Computed values

LDA run on TiMoN2 (P-6m2), (11-20) surface plane, 5.7 Å thick layer finished: average DOS within approximately ±0.2 eV of the Fermi level = 0.733 states/eV per atom
PBE run on HfWO4 (Pmn21), (100) surface, 9.1 Å film finished: average DOS within approximately ±0.2 eV of the Fermi level = 0.258 states/eV per atom
PBEsol run on LiBi (P4/mmm), (110) surface, 11.8 Å film finished: average DOS within approximately ±0.2 eV of the Fermi level = 0.389 states/eV per atom
PBEsol run on C54 titanium disilicide (Fddd), (100) surface plane, 3.6 Å thick layer finished: average DOS within approximately ±0.2 eV of the Fermi level = 0.681 states/eV per atom
WC run on TiAl (P-3m1), (10-10) surface, 7.7 Å film finished: average DOS within approximately ±0.2 eV of the Fermi level = 1.100 states/eV per atom
PBEsol run on B2 NiAl (Pm-3m), (110) surface, 10.2 Å film finished: average DOS within approximately ±0.2 eV of the Fermi level = 0.510 states/eV per atom
PBEsol run on gold dioxide, slab cut parallel to the (001) plane, ca. 7 Å thick, outermost gold exchanged for silver finished: average DOS within approximately ±0.2 eV of the Fermi level = 1.459 states/eV per atom
PBEsol run on HfTa2Si6 (C222), (001) surface plane, 6.6 Å thick layer finished: average DOS within approximately ±0.2 eV of the Fermi level = 0.896 states/eV per atom
PBE+D3(BJ) run on hcp magnesium finished: average DOS within approximately ±0.2 eV of the Fermi level = 0.418 states/eV per atom
LDA run on AuNiSn, slab cut parallel to the (001) plane, ca. 12 Å thick, outermost tin exchanged for indium (remark: doubtful) finished: average DOS within approximately ±0.2 eV of the Fermi level = 0.673 states/eV per atom
PBE run on B2 HfCo (Pm-3m), (110) surface plane, 11.2 Å thick layer (remark: doubtful) finished: average DOS within approximately ±0.2 eV of the Fermi level = 0.814 states/eV per atom, highest spin magnetic moment among all atomic sites = 0.010 μ_B, spin polarization near the Fermi level = 22.28 %
PW91 run on titanium monosilicide, slab cut parallel to the (010) plane, ca. 12 Å thick, outermost titanium exchanged for tantalum finished: average DOS within approximately ±0.2 eV of the Fermi level = 0.658 states/eV per atom